{"compound": "ThCuAsO", "space_group": "P4/nmm", "method": "DFT-PBEsol", "DOS near E_F (about ±0.4 eV) [states/eV per atom]": 0.061}